Compound	Symmetry	Functional	Result
Sc$_{3}$MgN	P2$_{1}$/m	r²SCAN	C44 27.3 GPa; C55 23.5 GPa; C66 68.8 GPa; C15 15.0 GPa; C25 -14.8 GPa; C35 3.5 GPa
TlTa$_{3}$O$_{6}$(SeO$_{3}$)$_{2}$	P-3m1	r²SCAN	mean Bader charge on thallium atoms 0.88 e; mean Bader charge on tantalum atoms 3.07 e; mean Bader charge on selenium atoms 2.08 e; mean Bader charge on oxygen atoms -1.19 e
La$_{2}$W$_{2}$N$_{5}$	P4/mmm	r²SCAN	average interband ε₂ between 800 and 2500 nm 14
C$_{24}$H$_{36}$N$_{10}$Ni	P-1	r2SCAN+rVV10	DOS effective mass m$_{d}$* of the conduction band 7.1 m₀; effective density of states for electrons at room temperature 4.7e+20 cm^-3; energy separation between the two lowest conduction bands 0.52 eV; effective hole mass 8.7 m₀; hole density-of-states effective mass 8.8 m₀; effective density of states at the valence band edge at room temperature 6.5e+20 cm^-3
KNpO2(NO3)3	C2/c	r²SCAN	absolute local spin moment on Np including SOC 0.72 μB; net spin moment with SOC 0.93 μB per formula unit
La$_{3}$Ni$_{2}$Sn$_{7}$	Cmmm	r²SCAN	per-atom electron population of the occupied Sn(5s) states 1.4; E$_{F}$-referenced center of mass of the occupied Sn 5s partial DOS -7.44 eV; per-atom electron population of the occupied Sn(5p) states 2.6; E$_{F}$-referenced center of mass of the occupied Sn 5p partial DOS -2.79 eV
ZnBeTe$_{2}$	Pmn2$_{1}$	r2SCAN+rVV10	hydrostatic pressure coefficient of the energy gap -36.8 meV/GPa; theoretical bandgap volume deformation potential α$_{V}$ 2.05 eV; theoretical volume deformation potential of the minimum direct band gap -0.26 eV; bulk modulus (K) 55.8 GPa
Zn$_{5}$Ga$_{2}$Al$_{4}$	C2/m	r²SCAN	theoretical bandgap 0.00 eV
HfPt4Zn2In	P4/mmm	r²SCAN	per-atom electron population of the occupied Hf(5d) states 3.1; E$_{F}$-referenced center of mass of the occupied Hf 5d partial DOS -3.68 eV; per-atom electron population of the occupied Pt(5d) states 9.1; E$_{F}$-referenced center of mass of the occupied Pt 5d partial DOS -3.75 eV; per-atom electron population of the occupied Zn(3d) states 10; E$_{F}$-referenced center of mass of the occupied Zn 3d partial DOS -7.68 eV
NaPdF4	P21/c	r²SCAN	energy separation to the next valence band of the same spin 0.56 eV
Ni2MnGe	Cmcm	r²SCAN	principal component of the electric field gradient at the nickel site -1.35 ×10²¹ V/m²; electric field gradient asymmetry η at the nickel nucleus 0.37; absolute value of eQV_zz/h at the nickel nucleus 5.27 MHz; frequency of the uppermost Ni NQR line 2.70 MHz; principal component of the electric field gradient at the manganese site 3.19 ×10²¹ V/m²; electric field gradient asymmetry η at the manganese nucleus 0.03
Sc$_{6}$CSb$_{2}$	Fm-3m	r²SCAN	mean Bader charge on scandium atoms 1.13 e; mean Bader charge on carbon atoms -2.37 e; mean Bader charge on antimony atoms -2.21 e